{"compound": "Al at the Σ5 (310)[001] symmetric tilt grain boundary in bcc Mo", "system": "substituting for Mo, 3.19 solute atoms per nm²", "method": "r2SCAN + Landauer transport", "remark": "this method missed its lab check on pure metals' clean boundaries; may not be converged", "specific resistance added to the clean boundary's [fΩ m²]": 0.327, "specific resistance [fΩ m²]": 0.995, "mean electron reflection probability [%]": 55.0, "Landauer conductance per area [×10¹⁵ S/m²]": 0.5524}
{"compound": "Mn at the Σ7 (111) twist grain boundary in fcc Cu", "system": "substituting for Cu, 2.58 solute atoms per nm²", "method": "LDA + Landauer transport", "remark": "the same calculation in r2SCAN missed its lab check on pure metals' clean boundaries; the solute changed the boundary's structure; the functionals differ widely on the added resistance; what a magnetic solute adds depends strongly on the functional; may not be converged", "specific resistance added to the clean boundary's [fΩ m²]": 0.115, "specific resistance [fΩ m²]": 0.218, "mean electron reflection probability [%]": 19.6, "Landauer conductance per area [×10¹⁵ S/m²]": 0.8974}